Crystal, Symmetry, Case, Method, Result
AuIr2Si2, "I4/mmm, No. 139", -, PBEsol, formation energy per atom -0.5 eV/atom
Sn7BeMn4, "Imm2, No. 44", far pair, MACE-MPA-0 (machine-learned potential), energy change ΔE on forming the pair from isolated defects -0.078 eV